First-principles data

Task: estimate the mBEEF result for VTiMnSe4 (Cm, no. 8) (parallel spin alignment).
Answer: density of electronic states g(E) within roughly 0.4 eV on either side of the Fermi level 0.499 states/eV per atom, spin polarization near the Fermi level 11.70 % and max. atomic spin moment ms 4.029 μ_B

Q: What does DFT-PBEsol give for Ruddlesden–Popper Sr3V2O7 (I4/mmm) (+3.6% uniaxial strain along [100])?
A: The density of electronic states g(E) within roughly 0.4 eV on either side of the Fermi level is 0.324 states/eV per atom and the max. atomic spin moment ms is 0.000 μ_B.

Task: estimate the DFT-r2SCAN result for HfAgF6 (I4/mmm).
Answer: density of electronic states g(E) within roughly 0.4 eV on either side of the Fermi level 0.533 states/eV per atom

Task: estimate the r2SCAN+D3(BJ) result for HfZr2TaSe8 (P2/m) (+2.4% uniaxial strain along [100], other dimensions held).
Answer: density of electronic states g(E) within roughly 0.4 eV on either side of the Fermi level 0.315 states/eV per atom, elastic strain energy 5.304 meV atom⁻¹ and uniaxial normal stress (compression negative) 2.888 GPa

Task: estimate the optB88-vdW result for Zr2V4TaMoGe4 (I4mm).
Answer: density of electronic states g(E) within roughly 0.4 eV on either side of the Fermi level 0.555 states/eV per atom

Task: estimate the DFT (LDA) result for Pt12WMg3 (P4/mmm, no. 123).
Answer: density of electronic states g(E) within roughly 0.4 eV on either side of the Fermi level 0.683 states/eV per atom

Task: estimate the AM05 result for MnCu2 (Cmcm).
Answer: density of electronic states g(E) within roughly 0.4 eV on either side of the Fermi level 0.395 states/eV per atom, spin polarization near the Fermi level -10.56 % and max. atomic spin moment ms 3.520 μ_B

Q: What does MS1 give for Cu4La3Ge4 (I-43m, no. 217)?
A: The density of electronic states g(E) within roughly 0.4 eV on either side of the Fermi level is 0.510 states/eV per atom.

Task: estimate the DFT-r2SCAN result for Ir6NbTi5 (Immm, no. 71).
Answer: density of electronic states g(E) within roughly 0.4 eV on either side of the Fermi level 0.576 states/eV per atom, polycrystalline shear modulus in the Voigt-Reuss-Hill approximation 95.41 GPa, Young's modulus (Voigt–Reuss–Hill average) 253.9 GPa, Poisson's ratio νH in the Hill approximation 0.331, vL (polycrystal) 5.245 km/s and shear sound speed (polycrystalline) 2.637 km/s

Task: estimate the WC result for Ru4YSi6 (I-42m, no. 121).
Answer: density of electronic states g(E) within roughly 0.4 eV on either side of the Fermi level 0.376 states/eV per atom

Q: What does mTASK give for Zr5CdPb3 (P63/mcm) (+1% biaxial strain in the (0001) plane, other dimensions held)?
A: The density of electronic states g(E) within roughly 0.4 eV on either side of the Fermi level is 0.664 states/eV per atom.

Task: estimate the optB88-vdW result for InCa2 (Pnma, no. 62) ((001) plane strained biaxially by -1%).
Answer: density of electronic states g(E) within roughly 0.4 eV on either side of the Fermi level 0.804 states/eV per atom, elastic strain energy 1.210 meV atom⁻¹ and direction-averaged in-plane stress σip (positive for tension) -0.639 GPa

Task: estimate the DFT-PBEsol result for Sc5Ge3 (P63/mcm, no. 193) (uniaxial [1-100] strain of +0.8%).
Answer: density of electronic states g(E) within roughly 0.4 eV on either side of the Fermi level 0.678 states/eV per atom, elastic strain energy 0.742 meV atom⁻¹ and uniaxial normal stress (compression negative) 1.498 GPa

Q: What does LAK give for Ti8C2N3 (C2/m, no. 12) (at p = 3 GPa)?
A: The density of electronic states g(E) within roughly 0.4 eV on either side of the Fermi level is 0.492 states/eV per atom.

Task: estimate the DFT-r2SCAN result for Cd2PbTe3 (C2/c, no. 15).
Answer: density of electronic states g(E) within roughly 0.4 eV on either side of the Fermi level 0.143 states/eV per atom

Task: estimate the optB86b-vdW result for W3TaS7Te (P3m1, no. 156).
Answer: density of electronic states g(E) within roughly 0.4 eV on either side of the Fermi level 0.224 states/eV per atom

Q: What does DFT-r2SCAN give for Li3Pt3Ca5Sr (Cm, no. 8) (at p = 2 GPa) (remark: doubtful: the average over energy may be far from the value at the Fermi level itself, and can even change the other way)?
A: The density of electronic states g(E) within roughly 0.4 eV on either side of the Fermi level is 0.519 states/eV per atom.

Task: estimate the DFT (LDA) result for CrAgTeF2 (P4/mmm, no. 123) (parallel spin alignment).
Answer: density of electronic states g(E) within roughly 0.4 eV on either side of the Fermi level 0.328 states/eV per atom, spin polarization near the Fermi level 67.08 % and max. atomic spin moment ms 2.663 μ_B

Task: estimate the rev-vdW-DF2 result for GeSn10C3 (R3m).
Answer: density of electronic states g(E) within roughly 0.4 eV on either side of the Fermi level 0.373 states/eV per atom

Q: What does DFT-PBEsol give for V2NbO6 (P42/mnm, no. 136) (constrained to the NbMo2O6 lattice)?
A: The density of electronic states g(E) within roughly 0.4 eV on either side of the Fermi level is 0.531 states/eV per atom, the spin polarization near the Fermi level is 69.57 % and the max. atomic spin moment ms is 1.296 μ_B.

Task: estimate the DFT-HSE06 result for Gd2BaS3 (C2/m, no. 12).
Answer: density of electronic states g(E) within roughly 0.4 eV on either side of the Fermi level 0.322 states/eV per atom and max. atomic spin moment ms 7.130 μ_B

Task: estimate the MS1 result for Ir2MgN6 (Cmmm, no. 65).
Answer: density of electronic states g(E) within roughly 0.4 eV on either side of the Fermi level 0.488 states/eV per atom

Q: What does r2SCAN+D3(BJ) give for V2WTaS8 (Pmm2, no. 25) (without spin polarization)?
A: The density of electronic states g(E) within roughly 0.4 eV on either side of the Fermi level is 0.542 states/eV per atom and the energy relative to the ferromagnetically initialized configuration is 130.4 meV per V atom.

Task: estimate the DFT-r2SCAN result for VAg8 (I4/mmm) (spins alternating (101) planes).
Answer: density of electronic states g(E) within roughly 0.4 eV on either side of the Fermi level 0.477 states/eV per atom and max. atomic spin moment ms 2.760 μ_B